Simulation summary

the bands' velocities (r2SCAN, with PBEsol's spin-orbit correction) predicts that SrRhSn$_3$ (space group I4mm) has a plasma frequency (r2SCAN, with any SOC correction) of 3.83 eV.
r2SCAN predicts that Mg$_3$MnTe$_4$ (space group I$\bar{4}$2m) (remark: without LO-TO splitting) has an ω$_{max}$(Γ) of 270 cm⁻¹.
r2SCAN with independent particles and HSE06's gap, where absorption reaches 1 per μm predicts that CdBeS$_2$ (space group Pna2$_1$) (gap: HSE06, wavelength: 589, thickness: 500) has an optical absorption edge taken at α = 1 μm⁻¹ of 3.67 eV.
r2SCAN gives CuIn$_3$P$_2$Te$_2$(001) (space group P$\bar{4}$m2) an E$_{vac}$ − E$_{VBM}$ of 5.66 eV.
HSE06 predicts that CdZn4Se4S (space group I-4) has a calculated E$_g$ of 2.32 eV.
the Boltzmann equation for a metal (r2SCAN, scaled by Ziman's formula, with PBEsol's spin-orbit correction) gives fluorite-type PtSn2 (space group Fm-3m) a r2SCAN Ziman electron-phonon resistivity at 77 K, SOC-corrected where applicable of 3.02 μΩ-cm.
G0W0 with spin-orbit coupling predicts that Al2Sn2O7 (space group C2/c) has a calculated E$_g$ of 4.98 eV.
r2SCAN+U gives Li$_2$TiV$_2$O$_6$ (space group C2/m) a formation energy per atom of -2.67 eV per atom.
phonons at Γ and the response to a field (r2SCAN+U) gives lanthanum(III) molybdate (space group C2/c) a static dielectric constant ε$_s$ (AMSET input) of 12.1 and an effective POP energy of 47 meV.
r2SCAN+U predicts that Li$_3$CrV$_4$O$_8$ (space group C2/m) has a largest site-resolved magnetic moment of 2.42 μB, a magnetization of 0.24 T and an energy gain of the FM state over the most stable alternative spin configuration of -110 meV per magnetic atom.
PBEsol gives AuPb$_3$ (space group I$\bar{4}$2m) a net magnetization of 0.00 μB/atom.
Boltzmann equation in r2SCAN gives alpha-pentalithium aluminate (temperature: 300) an average phonon linewidth-to-frequency ratio at room temperature from the Boltzmann transport equation with r2SCAN of 1.88 % and a fractional contribution of intermode tunnelling to κ$_{ph}$ at room temperature from the phonon Boltzmann equation in r2SCAN of 12.31 %.